Calculated properties

Compound & Space group & Method & Result \\
\hline
Sr3PdCu3 & C2/m & r²SCAN & average Bader volume per Sr atom 21.9 Å^3; average Bader volume per Pd atom 29.7 Å^3; average Bader volume per Cu atom 28.2 Å^3 \\
orthorhombic Y2NiSi3 & Fmmm, no. 69 & r²SCAN & average Bader volume per Y atom 15.3 Å^3; average Bader volume per Ni atom 18.0 Å^3; average Bader volume per Si atom 20.7 Å^3 \\
tetragonal Sc4GaS3 & I4/mmm, no. 139 & r²SCAN & average Bader volume per Sc atom 11.1 Å^3; average Bader volume per Ga atom 28.0 Å^3; average Bader volume per S atom 25.3 Å^3 \\
monoclinic SiCl2 & C2/c, no. 15 & r²SCAN+rVV10 & average Bader volume per Si atom 12.5 Å^3; average Bader volume per Cl atom 35.1 Å^3 \\